Computed values

ωB97M-V/SMD//B3LYP-D4 predicts that neutral hydrolysis of the Si–O bond in the Sn silicate model cluster Si(OH)$_3$-OSn(OH)$_3$ in water (associative mechanism, in pure water, 3 extra water molecules treated explicitly) (remark: this method missed its lab check; includes the metal's uptake of water; the metal may hold too few waters; forms with a further bridge, which can be much lower, were left out) has a ΔG$_{RC}$ relative to isolated reactants (T = 25 °C) of -40.8 kJ mol⁻¹, a ΔG at 25 °C from the separated reactants to the first transition state (Si–O bond formation with hydrogen transfer) of 24.1 kJ mol⁻¹, a Gibbs energy of the addition intermediate at 25 °C measured from the isolated reactants of -0.7 kJ mol⁻¹, a free energy of the second transition state (Si–O bond breaking) relative to the isolated reactants at 25 °C of 8.9 kJ mol⁻¹ and a Gibbs free energy change from the separated reactants to the product complex at 25 °C of -28.4 kJ mol⁻¹.
ωB97M-V/SMD//B3LYP-D4 gives Si(OH)$_3$–NHBH$_2$ + H$_3$O⁺(aq) (Si–N acid hydrolysis, SiBN cluster model) (associative pathway, 3 additional explicit waters, etchant concentration 1 mol/L) (remark: this method missed its lab check; probably too high, as the hydronium must stay beside the bond) a ΔG$_{RC}$ relative to isolated reactants (T = 25 °C) of 29.2 kJ mol⁻¹, a relative Gibbs energy of TS1 (Si-O formation, 25 °C, separated reactants taken as zero) of 91.2 kJ mol⁻¹, a Gibbs energy of the addition intermediate at 25 °C measured from the isolated reactants of 70.6 kJ mol⁻¹, a relative Gibbs energy of TS2 at 25 °C (Si-N cleavage and 2 H transfers, separated reactants set to zero) of 70.7 kJ mol⁻¹ and a Gibbs free energy change from the separated reactants to the product complex at 25 °C of -0.9 kJ mol⁻¹.